First-principles data

Compound  Space group  Case  Theory  Result
HfZr2N4  C2/m  -  r²SCAN  density 7.38 g/cm3; energy relative to competing phases 10 meV/atom; atomization energy per atom 7.09 eV/atom
Mn$_{23}$Si$_6$ (manganese silicide)  Fm$\bar{3}$m  -  r²SCAN  maximum on-site magnetic moment 3.65 Bohr magnetons; J$_s$ 0.18 T; absolute DOS spin polarization at E$_F$ 8 %
NiAs-type CrSe  -  double counting: following, bands: pbesol, kelvin: 600  PBEsol+DMFT at 600 K  magnetic-ion PDOS normalized to the total DOS at the poorer DMFT gap edge (0 when the gap is absent or determined by a wide band) 0.00 %
Th2NiC2  I4/mmm  -  r²SCAN  magnetization M 0.00 μB/atom
MnRhP  P-62m  -  r²SCAN  density 7.76 g/cm3; energy relative to competing phases 7 meV/atom; atomization energy per atom 4.76 eV/atom; DOS at E$_F$ 0.28 per eV per atom
HfIrSiTe6  R-3m  -  r²SCAN+rVV10  magnetization M 0.00 μB/atom
Mn-Nb-Sn compound Mn$_2$NbSn  Fm$\bar{3}$m  (331) surface  r²SCAN+rVV10  WF 4.45 eV
Ca$_3$Hf$_2$Ge (calcium hafnium germanide)  P2$_1$/m  -  r²SCAN  DOS at E$_F$ 0.40 per eV per atom
KSr$_5$Ti$_4$V$_2$N$_{12}$  P4mm  -  r²SCAN  shear modulus of elasticity 56 GPa; modulus of elasticity 146 GPa
Mg-Pt-Sn compound MgPtSn$_2$  I4/mmm  -  r²SCAN  calculated bandgap 0.00 eV
Na$_2$CN$_2$  C2/m  -  r²SCAN  formation energy per atom -0.58 eV/atom
AgNbO$_3$ (silver niobium oxide)  Fd$\bar{3}$m  -  r²SCAN  magnetization M 0.00 μB/atom
BiNbSe$_4$ (bismuth niobium selenide)  P6$_3$/mmc  -  r²SCAN+rVV10  formation energy per atom -0.48 eV/atom
Co-Be compound CoBe$_2$  P6/mmm  -  r²SCAN  mean atomic volume 8.5 Å3/atom
GeReSeS2  P21/c  -  HSE  calculated bandgap 0.92 eV
La-Mo-Ga compound LaMoGa  Pmmn  -  r²SCAN  mean atomic volume 23.9 Å3/atom
NiSi$_2$O$_6$  P4$_2$/mnm  -  r²SCAN  magnetization M 0.00 μB/atom
Fe$_2$PdSi$_2$ (iron palladium silicide)  I4/mmm  treated as non-magnetic  r²SCAN  formation energy per atom 0.17 eV/atom
RuWO$_4$ (ruthenium tungsten oxide)  P$\bar{4}$2$_1$m  (102) surface  r²SCAN  surface energy σ 1.61 J m⁻²
layered LiVO2  R-3m  -  r²SCAN+U  calculated bandgap 1.01 eV
In$_6$As$_{10}$O$_{23}$  Cm  -  HSE  calculated minimum vertical gap between the valence and conduction bands 2.49 eV; calculated E$_g$^SOC 2.38 eV
Zn2CrS4  C2/m  -  r²SCAN+rVV10  formation energy per atom -0.81 eV/atom
AlRuO4  P2/c  -  r²SCAN+U  B$_0$ 236 GPa
Mn-Ir compound Mn$_3$Ir  Cmcm  -  r²SCAN  mean atomic volume 14.0 Å3/atom
MnCoAs (manganese cobalt arsenide)  F$\bar{4}$3m  -  r²SCAN  mean atomic volume 14.2 Å3/atom
Cd2Sb2O7  P21  -  HSE  calculated minimum vertical gap between the valence and conduction bands 1.39 eV; calculated E$_g$^SOC 1.40 eV
Nb$_4$CrC$_4$ (niobium chromium carbide)  I4/m  double counting: fixed, bands: pbesol, kelvin: 600  PBEsol+DMFT at 600 K with a fixed double counting, paramagnetic  paramagnetic DMFT band gap 0.0 eV; effective mass enhancement from dynamical mean-field theory 1.46; Sommerfeld coefficient γ per formula unit from DMFT 14.1 mJ/(mol K²); maximum single-axis long-lived local moment of the paramagnetic phase from DMFT 0.66 Bohr magnetons; largest single-axis instantaneous local moment from dynamical mean-field theory 2.10 Bohr magnetons
CaBe$_4$CN$_2$  R$\bar{3}$m  -  HSE  calculated bandgap 1.86 eV
AgAsO$_3$  C2/c  -  r²SCAN  density 5.36 g/cm3; energy relative to competing phases 39 meV/atom; atomization energy per atom 3.80 eV/atom
NiMnO$_3$ (nickel manganese oxide)  R3c  -  r²SCAN  B$_0$ 222 GPa
Ti-Pt-Cu compound TiPtCu$_2$  P4$_2$/mnm  -  r²SCAN  density 11.41 g/cm3; energy relative to competing phases -26 meV/atom; atomization energy per atom 5.08 eV/atom; DOS at E$_F$ 0.29 per eV per atom
ZrTaN3  Pnma  -  r²SCAN  shear modulus of elasticity 147.1 GPa; modulus of elasticity 375 GPa